At the PET-OMat-S (machine-learned potential) level, In3Ga2As4Sb in R3m shows a bulk modulus of 47 GPa.
According to r2SCAN, substitutional Co on the Al site (CoAl) in chalcopyrite copper aluminum sulfide (1 out of 8) has a lattice constant a of 5.279 Å, a lattice constant c of 10.51 Å, a mean distance from the doped site to its 4 nearest neighbours of 2.259 Å and a change in volume per atom of -0.336 %.
At the PBEsol+D3(BJ)-ATM level, a (110)-oriented film of La$_3$Ag$_2$Zn (~11 Å thick ({110} of the parent cubic lattice), outermost La replaced by Y) shows a density of states within about 0.2 eV of the Fermi level of 1.082 states/eV per atom.
At the r2SCAN+D3(BJ)-ATM level, substitutional N on the O site (NO) (2-fold site) in WInO$_4$ in P2$_1$/c, no. 14 (1 out of 16) shows a density of states within about 0.4 eV of the Fermi level of 0.337 states/eV per atom.
According to PBEsol, the (010) Y$_6$C$_2$NTe$_3$ surface in C2/m, no. 12 (slab thickness = 16.9 Å) has a work function of 3.32 eV.
At the HSE06 level, a (001) slab of lithia (Li$_2$O) in Pnma, no. 62 (slab thickness = 5.8 Å) shows a mean distance to the nearest neighbour of 1.846 Å, a distance between the film's outermost nuclei of 4.660 Å and a shortest distance between two atoms of 1.794 Å.
At the PBEsol level, Cu$_2$AlTeSe$_2$ in Cm, no. 8 shows a density of states within about 0.4 eV of the Fermi level of 0.506 states/eV per atom.
According to LDA, a 2D form of Po$_2$Bi$_2$S in R$\bar{3}$m, no. 166 (2 ML) has a calculated smallest direct gap of 0.563 eV.
According to PBEsol, a neutral Cu interstitial in BeP2 in P21/c (24-atom cell) has a calculated widest gap near the Fermi level of 0.787 eV and a calculated gap between filled and empty levels of 0.000 eV.
According to LDA, a sheet of TaSnSe4 in C2/m (2 layers) has a density of states within about 0.2 eV of the Fermi level of 0.425 states/eV per atom.
According to r2SCAN, wolframite indium niobate has a mean distance from Nb to its 6 nearest neighbours of 2.007 Å.
At the PBEsol level, substitutional Fe on the Ta site (FeTa) in L12 TaCo$_3$ in Pm$\bar{3}$m, no. 221 (1 out of 8) shows a lattice constant a of 3.574 Å, a mean distance from the doped site to its 12 nearest neighbours of 2.472 Å and a change in volume per atom of -1.302 %.
At the r2SCAN level, substitutional Ta on the Nb site (TaNb) in Rb$_2$NbCl$_6$ in Fm$\bar{3}$m, no. 225 (1 out of 4) shows a lattice constant a of 10.07 Å, a mean distance from the doped site to its 6 nearest neighbours of 2.389 Å and a change in volume per atom of 0.072 %.
At the PBEsol level, substitutional Sn on the Al site (Sn$_\text{Al}$) in A15 V$_3$Al (1 out of 8) shows a density of states within about 0.4 eV of the Fermi level of 1.452 states/eV per atom.
At the HSE06 level, Sc3HfAl8 in P3m1 shows a density of states within about 0.4 eV of the Fermi level of 0.389 states/eV per atom.
According to r2SCAN, the (11$\bar{2}$0) Ac$_2$S$_2$Te surface in P$\bar{3}$m1, no. 164 (slab thickness = 9.7 Å) has a surface energy of 0.69 J/m².